Calculated properties

r2SCAN with spin-orbit coupling run on zinc-blende gallium antimonide [F-43m] finished: E_inv (r2SCAN, negative for inverted bands) = 0.30 eV, spin-orbit splitting of the valence top by r2SCAN = 0.70 eV, height of the fourfold level over the branch point by r2SCAN = 0.30 eV